SnSb₂Te₄ in No. 166; r2SCAN; computed band gap 0.4 eV
CdZn₂Te₃ in No. 156; PBE; computed band gap 0.7 eV
monoclinic HfO₂ (0 1 0) surface in No. 14, t_film = 10.3 Å; HSE06@PBE; computed band gap 3.3 eV [lab value: bulk HfO2 (monoclinic, P21/c): band gap 5.8 eV]
AuInSn₂, (110)-oriented film, ≈7-Å-thick layer with the outermost In substituted by Ag, indices in the ordered crystal's lattice basis; PBEsol; computed band gap 0.0 eV